First-principles data

Crystal	Case	Functional	Remark	Result
Ru(0001) fully covered with fcc-site H	C atom (in a molecule with no bond to the surface; bonded to 2 C and S) of intact adsorbed PhSH, adsorption density 0.99 nm⁻²	r²SCAN on r²SCAN+rVV10 geometries	a charge-transfer final state, so the main line may lie higher	Bader charge of C (with the core hole, counting its charge) -1.26 e; adsorbate's gain of Bader electrons with the core hole (which overstates the charge transfer) 0.49
TaN(100) (cubic, clean, distorted)	C atom (bonded to 2 O, and to N and 2 Ta of the surface) of intact adsorbed CO2, adsorption density 0.65 nm⁻²	r²SCAN on r²SCAN+rVV10 geometries	the thin slab distorts; the surface is metastable, as it has a lower form; a bond of the surface opens	Bader charge of C (ground state) 1.29 e; Bader charge of C (with the core hole, counting its charge) 0.20 e; adsorbate's gain of Bader electrons with the core hole (which overstates the charge transfer) 1.25